First-principles data

Ca2PdH4 (I4/mmm, no. 139)
functional: vdW-DF-cx
formation energy: -0.67 eV/atom

PdTl2Cl6 (Fm-3m, no. 225)
functional: r2SCAN meta-GGA
formation energy: -0.93 eV/atom

NbRu4Zn2Ge (P4/mmm)
functional: rSCAN
formation energy: -0.27 eV/atom

CsAlSi (P-6m2)
functional: HSE06 hybrid DFT
formation energy: -0.01 eV/atom

ScAs3Se6 (R3m, no. 160)
functional: PET-OMAD-S+D3(BJ) (machine-learned potential)
formation energy: -0.50 eV/atom

K2NiF4-type Rb2MgF4
functional: PET-MAD-S 1.6 (machine-learned potential)
formation energy: -3.39 eV/atom

V2PdN (R-3m, no. 166)
functional: HSE06 hybrid DFT
remark: doubtful: it includes the strain energy of another functional's geometry
formation energy: -0.76 eV/atom

Eu2PdCuP2 (P-6m2, no. 187)
functional: DFT (PBEsol)
formation energy: -1.08 eV/atom